[ωB97X-D3(BJ)] product complex of the gas-phase protolysis Hf(N(CH3)2)3Cp + HI → Hf(N(CH3)2)2CpI + HN(CH3)2, singlet state: H–N distance (bond formed in the reaction) = 1.02 Å, Mayer bond index of the H-N bond that the reaction creates = 0.93